Calculated properties

## Nb3Pd4Si4 (space group Immm)
r2SCAN+SOC results
V/N: 15 A^3/atom

## hexagonal NbS6W2 (space group P-6m2, #187)
r2SCAN+D3(BJ) results
V/N: 19 A^3/atom

## orthorhombic MnTaTi (space group Imma, #74)
SevenNet-l3i5 (machine-learned potential) results
V/N: 15 A^3/atom

## tetragonal ordered MgTiIrIn0.5Al0.5 (space group P-4m2, #115), +0.5% biaxial strain in the (001) plane
HSE results
theoretical minimum direct energy gap: 1.569 eV
median optical transition energy E_med: 3.498 eV
E_strained − E_unstrained: 0.280 meV atom⁻¹
average of the two in-plane principal stresses (tension taken as positive): 0.722 GPa

## orthorhombic Cl2O2Se (space group Fdd2, #43), at 8 GPa
HSE06+D3 results
remark: doubtful
hole effective mass (harmonic mean over directions): 2.756 m0

## orthorhombic FeGe2Lu (space group Cmcm, #63)
r2SCAN+rVV10 results
V/N: 17 A^3/atom

## hexagonal AsBaRb (space group P-62m, #189)
MS-B86bl results
V/N: 39 A^3/atom

## orthorhombic CdGeLi2Se2Te2 (space group Fmm2, #42)
PET-OMAD-S (machine-learned potential) results
G_VRH: 12.27 GPa
Hill-averaged Young's modulus: 32.62 GPa
polycrystalline Poisson's ratio ν (Hill average): 0.329
longitudinal sound velocity v_l (polycrystalline): 3.196 km s⁻¹
aggregate shear-wave velocity V_S: 1.614 km s⁻¹
Θ_D (elastic): 179.7 K